Crystal	Space group	Case	Method	Result
triclinic K2MoO3S	P-1	substitutional Se on the S site, on 1 of 4 sublattice sites	HSE06	energy of substitution 0.32 eV
trigonal InGaAl2N4	P3m1	substitutional C on the N site (site 7 of 8), on 1 of 24 sublattice sites	HSE06	theoretical energy gap between occupied and unoccupied states 0.000 eV
monoclinic In3Ga3N2As4	Cm	neutral As-site vacancy (site 3 of 3), pure-element reservoirs, 36-atom supercell	PBEsol	formation energy E_f 2.58 eV
monoclinic KYSiSe4	P2_1	-	HSE06	D_calc 3.919 g/cm^3; ⟨d_NN⟩ 2.508 Å; lattice parameter a 6.686 Å; cell parameter along the b axis 6.951 Å; c-axis lattice parameter 9.023 Å; conventional unit cell angle β 107.5 deg
trigonal WTi2O6	P-31m	(10-10) facet, slab thickness = 8.6 Å	PET-OMat-S (machine-learned potential)	surface formation energy 1.35 J/m^2
rhombohedral GaSF	R3m	2D sheet, 1 monolayer	rVV10	theoretical lowest direct band-gap energy E_dir 3.122 eV
H2VO3	C2/c	Ta substituting for V, 25% Ta	PBEsol	net μ_spin per cell 4 Bohr magnetons; max. atomic spin moment m_s 1.548 Bohr magnetons
rhombohedral Ti2Fe3Sb2	R3m	substitutional Se on the Sb site (13-fold site), on 1 of 8 sublattice sites	PET-OMat-S+D3(BJ) (machine-learned potential)	energy of substitution 0.43 eV
orthorhombic Cu2ZnGeTe2Se2	Fmm2	-	PET-MAD-S 1.6 (machine-learned potential)	ΔH_f -0.32 eV per atom
Cu2ZnSnSSe3	P1	-	PBEsol	theoretical energy gap between occupied and unoccupied states 0.000 eV
monoclinic Si2CGe	Cm	-	r²SCAN	DOS near E_F (about ±0.4 eV) 0.147 states/eV per atom
orthorhombic ScAlGe	Cmcm	(100) facet, slab thickness = 7.9 Å	HSE06	DOS near E_F (about ±0.2 eV) 0.294 states/eV per atom